Simulation summary

According to DFT-r2SCAN, O migration along the Σ5 (310)[001] symmetric tilt grain boundary in fcc Ir (remark: this method missed its lab check) has an O interstitial migration barrier along [001] of 1.42 eV and an O interstitial migration barrier along [1-30] of 1.03 eV.
According to r²SCAN+rVV10, the reaction Si-N + H2S → Si-SH + H-N of one molecule with one Si-N bond in amorphous SiOCN with 11% H (modelled as Si40O40N18C10H14) (at one 1.74 Å bond picked as typical, with the attacked Si bonded to 2 O and 2 N, and the leaving N to 3 Si at angles of 107° and 124° to the bond) (remark: this method missed its lab check on reaction energies; the glass is a bond-switching model) has a reaction energy ΔE referenced to the isolated molecule and the bare glass, negative if favorable of 1.79 eV.
At the RPBE ΔSCF on r²SCAN+rVV10 geometries level, a Cl atom (in Cl3Si; bonded to Si) of the adsorbed product of the step SiCl4 → SiCl3* + Cl* on pristine Co(0001) (coverage 1.19 per nm²) (remark: its lab check passed, but had no case like this; the product may have lower forms) shows a BE(Cl 2p3/2) relative to the Fermi edge with single-line experimental calibration of 198.91 eV.
At the r²SCAN+rVV10 level, a free-standing (111) slab of polar orthorhombic (Pca21) ZrO2 with 6 cation layers (polar axis c, with 1 × (OH⁻ added on the positive face and H⁺ added on the negative face) per 46 Å² cell) (remark: not checked against measurements) shows a polar displacement at the film centre normalised to bulk, projected on the bulk polarisation direction of 103 %, a magnitude of the in-plane relative cation–anion displacement in the middle of the slab of 0.237 angstrom and a polar shift of the cation sublattice against the anion sublattice at the slab center, toward the positive face of 0.181 angstrom.